Calculated properties

With r²SCAN+rVV10, we obtain for the reaction Ru(CO)3(dmbd·H)* + H2 → RuH(CO)3* + dmbd·H2 on methylated amorphous SiO2 (a model of SiOCH), with 2.8 Si-CH3 and 1.4 OH per nm², carrying the product of O-H* + Ru(dmbd)(CO)3 → O-Ru(CO)3(dmbd·H)* (1.45 nm² cell) (remark: one patch of a glass that a learned potential made; the slab may have a lower form) a d$_{TS}$(H–C) of the bond formed in the reaction of 1.55 angstrom, a d$_{TS}$(Ru–H) of the bond formed in the reaction of 1.70 angstrom, a transition-state distance of the cleaved H-H bond of 1.06 angstrom, a Ru–C separation at the saddle point for the bond that breaks of 2.36 angstrom, a minimum possible magnitude of the transition state's imaginary frequency of 946 cm⁻¹ and a zero-point energy correction to the transition-state energy relative to the separated reactants of 0.09 eV.
Calculations on the reaction C6H9* + H* → BuCCH at a full inhibitor layer of 1-hexyne (bound by BuCCH + OH* → C6H9* + H2O; 5.0 per nm²) on OH-terminated amorphous HfO$_2$ (6.7 OH nm⁻²) (1.19 nm² cell) with r²SCAN+rVV10 (remark: one patch of a glass that a learned potential made; the reference surface relaxed to a lower form) yield a d$_{TS}$(H–C) of the bond formed in the reaction of 1.29 angstrom, an O–H separation at the saddle point for the bond that breaks of 1.27 angstrom, a C–Hf separation at the saddle point for the bond that breaks of 2.57 angstrom, a minimum possible magnitude of the transition state's imaginary frequency of 658 cm⁻¹ and a ZPE contribution to the barrier height of -0.14 eV.
Calculations on the reaction C4H10O3P* + H* → C4H10 + HO3P* at a full inhibitor layer of butylphosphonic acid (bound by BuPO3H2 + OH* → PC4H10O3* + H2O; 5.4 per nm²) on amorphous Al2O3 with 7.2 OH per nm² (1.11 nm² cell) with r²SCAN+rVV10 (remark: one patch of a glass that a learned potential made; other bonds change too; the slab has a lower form) yield a d$_{TS}$(H–C) of the bond formed in the reaction of 1.69 angstrom, a P–C separation at the saddle point for the bond that breaks of 2.41 angstrom, an O–H separation at the saddle point for the bond that breaks of 1.02 angstrom and a minimum possible magnitude of the transition state's imaginary frequency of 488 cm⁻¹.
With r²SCAN+rVV10, we obtain for the reaction H2(g) + CH3* → H* + CH4(g) (exchange with a surface group; the molecule's H atom bonds to the surface group's C atom, and the rest of the molecule stays on the surface) at a surface Ga atom at the trench's edge on otherwise clean GaAs(001)-β2(2×4) surface (a neighbouring As bears H, 2.55 nm² cell) a transition-state interatomic distance of the H–C bond made in the reaction of 1.41 angstrom, a d(H–H) at the TS (bond cleaved) of 1.14 angstrom, a R(Ga-C) in the transition-state geometry, bond broken of 2.22 angstrom and a lower-bound estimate of the transition structure's imaginary frequency of 1583 cm⁻¹.
With r²SCAN+rVV10, we obtain for the reaction C5H14NSi* + H2O → SiMe3(NMe2) + OH* at a full inhibitor layer of (dimethylamino)trimethylsilane (bound by SiMe3(NMe2) → SiC5H14N* + ½ H2; 1.8 per nm²) on bare Pt(111) (1.67 nm² cell) a d$_{TS}$(H–C) of the bond formed in the reaction of 1.30 angstrom, an O–H separation at the saddle point for the bond that breaks of 1.39 angstrom, a C–Pt separation at the saddle point for the bond that breaks of 2.33 angstrom, a N–Pt separation at the saddle point for the bond that breaks of 2.28 angstrom, a minimum possible magnitude of the transition state's imaginary frequency of 1190 cm⁻¹ and a zero-point energy correction to the transition-state energy relative to the separated reactants of -0.06 eV.
Calculations on the reaction N-H* + Ru(EtCp)2 → N-Ru(EtCp)* + EtCpH (first ligand exchange) on β-Si$_3$N$_4$(0001) surface with 6.0 NH$_2$/nm² and 6.0 NH/nm² (1.50 nm² cell) with r²SCAN+rVV10 yield a transition-state interatomic distance of the H–C bond made in the reaction of 1.33 angstrom, a transition-state interatomic distance of the Ru–N bond made in the reaction of 2.21 angstrom, a R(N-H) in the transition-state geometry, bond broken of 1.42 angstrom, a length of the shortest of 5 scissile Ru–C bonds in the TS geometry of 2.15 angstrom, a TS bond length r(Ru–C), longest of 5 bonds broken in the reaction of 2.95 angstrom and a lower-bound estimate of the transition structure's imaginary frequency of 1176 cm⁻¹.
With r²SCAN+rVV10, we obtain for the reaction O-H* + AlMe2(OiPr) → O-AlMe(OiPr)* + CH4 (first ligand exchange) on hydroxyl-terminated β-Ga$_2$O$_3$(010), 5.8 terminal OH and 5.8 bridging OH per nm² (1.37 nm² cell) a transition-state interatomic distance of the H–C bond made in the reaction of 1.34 angstrom, a transition-state interatomic distance of the Al–O bond made in the reaction of 2.86 angstrom, a R(O-H) in the transition-state geometry, bond broken of 1.31 angstrom, a R(Al-C) in the transition-state geometry, bond broken of 2.09 angstrom and a lower-bound estimate of the transition structure's imaginary frequency of 935 cm⁻¹.
Calculations on the reaction AsH3(g) + CH3* → AsH2* + CH4(g) (exchange with a surface group; the molecule's H atom bonds to the surface group's C atom, and the rest of the molecule stays on the surface) at a surface Al atom on otherwise clean AlAs(110) surface (a neighbouring As bears H, 1.36 nm² cell) with r²SCAN+rVV10 yield a transition-state interatomic distance of the H–C bond made in the reaction of 1.52 angstrom, a R(As-H) in the transition-state geometry, bond broken of 1.83 angstrom, a R(Al-C) in the transition-state geometry, bond broken of 2.10 angstrom and a lower-bound estimate of the transition structure's imaginary frequency of 1149 cm⁻¹.